Calculated properties

We ran PET-OMat-S (machine-learned potential) on InGa3AlSb5 (Imm2) and found that its volume is 31.3 Å^3/atom.
When monoclinic Al2Te3 (#9) (under an applied pressure of 0.5 GPa) is calculated with DFT-r2SCAN, the volume is 32.0 Å^3/atom.
We ran rev-vdW-DF2 on tetragonal Y2PdAg (#123) and found that its volume is 22.3 Å^3/atom.
When rhombohedral MgAl2Te4 (#166) is calculated with PBEsol+D3, the volume is 30.3 Å^3/atom.
When trigonal SrCaAu2Ga2 (#164) (uniaxially strained by +1.5% along [1-100]) is calculated with SevenNet-0 (machine-learned potential), the volume is 24.0 Å^3/atom.
When triclinic Si2Sb2TeSe5 (#1) (under an applied pressure of 3 GPa) is calculated with rVV10, the volume is 26.1 Å^3/atom.
When TiMo3Se2Te6 (P3m1) (+2% uniaxial strain along [1-100]) is calculated with rVV10, the volume is 25.9 Å^3/atom.
When tetragonal GaAl2As2Sb (#119) (under an applied pressure of 3 GPa) is calculated with PET-OMat-S (machine-learned potential), the volume is 24.6 Å^3/atom.